DFT results

BaMg2Sn2 (P4/nmm) was studied in DFT-PBE, where its atomic volume equals 29.7 Å³ per atom.

AsMnSbSr (Imm2) was studied in r²SCAN+rVV10, where its atomic volume equals 25.3 Å³ per atom.